DFT results

| crystal | system | theory | result |
|---|---|---|---|
| an isolated pair of neutral Hf and Os atoms | lowest electronic state found, positive if the Os end is positive | scalar-relativistic r2SCAN | electric dipole moment at an internuclear distance of 1.6 Å -1.86 D; electric dipole moment at an internuclear distance of 1.8 Å -2.25 D; electric dipole moment at an internuclear distance of 2 Å -2.71 D |
| gaseous Al(EtCp)(CH3)2 | - | ωB97X-D3(BJ) | dipole moment 1.22 D |
| S–Re pair (neutral atoms, isolated) | lowest electronic state found, positive when Re carries the partial positive charge | scalar-relativistic r2SCAN | electric dipole moment at an internuclear distance of 2 Å 3.07 D |
| an isolated pair of neutral Li and Zn atoms | lowest electronic state found, positive if the Zn end is positive | scalar-relativistic r2SCAN | electric dipole moment at an internuclear distance of 0.3 Å 0.04 D; electric dipole moment at an internuclear distance of 0.35 Å -0.12 D; electric dipole moment at an internuclear distance of 0.4 Å -0.30 D; electric dipole moment at an internuclear distance of 0.45 Å -0.53 D; electric dipole moment at an internuclear distance of 0.5 Å -0.80 D; electric dipole moment at an internuclear distance of 0.6 Å -3.78 D |